| formula | symmetry | system | method | γ_surf [J/m^2] |
|---|---|---|---|---|
| In2Al3P2As3 | Imm2 | (100) facet, 4.1 Å slab | DFT-PBEsol | 0.61 |